[N12] Sr2Au4ZnSi3 [P-4m2], neutral Si-on-Au antisite (site 1 of 3), 30-atom cell, from the pure elements (remark: doubtful: it includes the strain energy of another functional's geometry): ΔE_f = 0.52 eV
[WC] La3YSb4 [Cmmm, #65], neutral missing Y atom, 32-atom host supercell, chemical potentials taken from the elemental phases (remark: doubtful: it includes the strain energy of another functional's geometry): ΔE_f = 5.41 eV
[HSE] MoVS4, neutral missing S atom (next to 2 Mo and 1 V) in a sheet, 36-atom host supercell, chemical potentials taken from the elemental phases (remark: doubtful: it includes the strain energy of another functional's geometry): ΔE_f = 2.25 eV
[r²SCAN+rVV10] Mn3Pd4Zn [I4/mmm], neutral Mn vacancy (next to 4 Mn and 8 Pd), 32-atom cell, from the pure elements (remark: doubtful: it includes the strain energy of another functional's geometry): ΔE_f = 2.14 eV
[r²SCAN] Hf6CN5 [R-3, #148], neutral missing N atom (site 1 of 3), 48-atom host supercell, chemical potentials taken from the elemental phases (remark: doubtful): ΔE_f = 3.31 eV
[r²SCAN] CdZn5SeTe5 [P3m1, #156], neutral F interstitial, 36-atom host supercell, chemical potentials taken from the elemental phases: ΔE_f = -2.02 eV
[LDA] La3AlO [Pm-3m], neutral La vacancy, 40-atom cell, from the pure elements (remark: doubtful: it includes the strain energy of another functional's geometry): ΔE_f = 2.16 eV
[GGA-PBEsol] HfPdCu [P4/nmm, #129], neutral H interstitial, 24-atom host supercell, chemical potentials taken from the elemental phases: ΔE_f = 0.09 eV
[GGA-PBEsol] SrSc2O4 [Cmcm, #63], neutral missing Sc atom, 42-atom host supercell, chemical potentials taken from the elemental phases: ΔE_f = 12.93 eV
[r²SCAN+D4] Zn8S5Se3 [R3m, #160], neutral missing Zn atom (site 8 of 8), 48-atom host supercell, chemical potentials taken from the elemental phases (remark: doubtful: it includes the strain energy of another functional's geometry): ΔE_f = 4.39 eV
[vdW-DF] RbK3Ag2Sb2 [Pm, #6], neutral Sb antisite on the Ag site, 32-atom host supercell, chemical potentials taken from the elemental phases (remark: doubtful: it includes the strain energy of another functional's geometry): ΔE_f = 0.66 eV
[BEEF-vdW] CdZnO2 [Cm, #8], neutral missing Cd atom (site 2 of 4), 32-atom host supercell, chemical potentials taken from the elemental phases (remark: doubtful: it includes the strain energy of another functional's geometry): ΔE_f = 4.14 eV
[PET-OMAD-S (machine-learned potential)] MgPt6Sn [P4/mmm, #123], neutral missing Sn atom, 32-atom host supercell, chemical potentials taken from the elemental phases: ΔE_f = 2.71 eV
[GGA-PBEsol] In2Ga2PAs3 [Pm, #6], neutral missing In atom (next to 3 As and 1 P), 32-atom host supercell, chemical potentials taken from the elemental phases: ΔE_f = 3.13 eV
[GGA-PBEsol] Sc3ZrSn2N2 [P3m1, #156], neutral missing N atom (next to 3 Sc and 3 Zr), 32-atom host supercell, chemical potentials taken from the elemental phases: ΔE_f = 4.69 eV
[HSE] Hf2ZrN2 [R3m, #160], neutral missing Hf atom (site 1 of 2), 35-atom host supercell, chemical potentials taken from the elemental phases (remark: doubtful: it includes the strain energy of another functional's geometry): ΔE_f = 3.22 eV
[r²SCAN] Sr2AgZn4Ga3 [P-4m2, #115], neutral interstitial Zn, 30-atom host supercell, chemical potentials taken from the elemental phases: ΔE_f = 1.45 eV
[r²SCAN-L] Ag4GeSb3Te8 [R-3m, #166], neutral missing Ag atom (site 2 of 2), 32-atom host supercell, chemical potentials taken from the elemental phases (remark: doubtful: it includes the strain energy of another functional's geometry): ΔE_f = -0.06 eV
[GGA-PBEsol] PtPdNi2Si2 [P4mm, #99], neutral Si antisite on the Pt site, 24-atom host supercell, chemical potentials taken from the elemental phases: ΔE_f = 2.44 eV
[rev-vdW-DF2] MgCu2 [P63/mmc, #194], neutral missing Cu atom (site 1 of 2), supercell size: 36 atoms, chemical potential limit: Cu-rich (remark: doubtful: it includes the strain energy of another functional's geometry): ΔE_f = 0.89 eV
[HSE] Ba2SrB2O6 [C2/m, #12], neutral missing Ba atom, 33-atom host supercell, chemical potentials taken from the elemental phases (remark: doubtful: it includes the strain energy of another functional's geometry): ΔE_f = 9.04 eV
[r²SCAN] ScHf5Si4 [P4/m, #83], neutral missing Hf atom (6-fold site), 40-atom host supercell, chemical potentials taken from the elemental phases: ΔE_f = 3.76 eV
[r²SCAN] CaAuBi2 [P4/nmm], neutral Au vacancy, 32-atom cell, from the pure elements: ΔE_f = 0.28 eV
[r²SCAN] Mg5Rh2Pt [Pbam, #55], neutral missing Mg atom (13-fold site), 32-atom host supercell, chemical potentials taken from the elemental phases: ΔE_f = 2.38 eV